DFT results

cubic GaAs, tantalum substitutional on gallium, charge +1, spin 1/2, about D2d symmetry, nucleus: As with 4 Ga at 2.44 to 2.46 Å, 6.2 Å from the atom with the most spin, mean of 8 alike
functional: r2SCAN on HSE06 geometries
⁷⁵As NQCC: 8.42 MHz
atomic spin population (Voronoi partitioning): 0.003 electrons

wurtzite GaN [P63mc], iron substitutional on gallium adjacent to an arsenic substitutional on nitrogen, charge +2, spin 5/2, about Cs symmetry, nucleus: As with 1 Fe at 2.32 Å and 3 Ga at 2.35 to 2.42 Å, part of the defect, 2.32 Å from the atom with the most spin
functional: DD-PBE0 on HSE06 geometries
remark: a state with opposed spins is lower; not HSE06's ground state
⁷⁵As NQCC: -215 MHz
atomic spin population (Voronoi partitioning): 0.183 electrons